Calculated properties

formula & system & method & remark & smallest bonded Si–F distance [Å] & longest Si-F bond distance [Å] & r(Si-Si) [Å] \\
\hline
Si(100)-(2×1), with one F on each dimer atom & surface Si atom (bonded to 2 F and 2 Si; 1.5 Å below the adsorbate-free surface's top heavy atom) beside reacted GaMe3 (split into C2H6Ga (on Si) and CH3 (on Si)), coverage 0.85 per nm² & r2SCAN+rVV10 & other products may be lower & 1.60 & 1.63 & 2.34 \\